the reaction SiIOC(CH3)(CHC(CH3)(O))* → acac* + SiI* on Co/Si-terminated CoSi2(110), acac: acetylacetonate by rev-vdW-DF2 (remark: the saddle has no imaginary mode on a rigid slab; the surface itself rearranges; the barrier may be too low, as DFT didn't follow the whole path) → transition-state O–Si bond length for the bond being broken 2.52 Å, q_Bader(ads) at the TS -2.00 e, ZPE difference between transition state and initial state -0.01 eV